Simulation summary

crystal & space group & system & method & remark & magnetization M [μ_B/atom] \\
\hline
CaMn$_{2}$As$_{2}$ & P$\bar{3}$m1 & - & HISS & not the ground state & 2.0 \\
CsLiMnTe2 & I-4m2 & -0.8% biaxial strain in the (001) plane & LAK & not the ground state & 1.0 \\
BaRhPO$_{6}$ & P312 & - & PBEsol & - & 0.2 \\
HfAl$_{2}$Mn$_{3}$ & P4/mmm & - & TASK & - & 1.7 \\
NiCo$_{3}$ & Pmmm & - & PBEsol & - & 1.4 \\
CaNiMnGe$_{2}$ & I$\bar{4}$m2 & - & r2SCAN & - & 0.7 \\
Co$_{5}$Ir & C2/m & - & r2SCAN & - & 1.7 \\
Mo$_{3}$Co & Pm$\bar{3}$n & - & LDA (VWN) & doubtful & 0.3 \\
LaOsH$_{6}$ & R$\bar{3}$m & - & r2SCAN & - & 0.1 \\
CaCoOS & Cmc2$_{1}$ & +4.5% shear strain between [010] and [100] & r2SCAN & - & 0.0 \\
TiAu2 & I4/mmm & +2.4% uniaxial strain along [100] & PBEsol+SOC & - & 0.1 \\
Ta$_{3}$Ti$_{2}$CN$_{4}$ & P$\bar{6}$m2 & on the lattice of Ta3V2CN4 & SCAN & - & 0.1 \\
FePt$_{2}$In & P4/mmm & - & HSE06 & not the ground state & 0.9 \\
Mn$_{4}$Zn$_{3}$GaSi$_{4}$ & Amm2 & - & HSE06 & - & 1.2 \\
Mn$_{3}$Pb & P6$_{3}$/mmc & - & HSE06 & - & 3.2 \\
MnTe & P6$_{3}$/mmc & - & HSE06 & not the ground state & 2.3 \\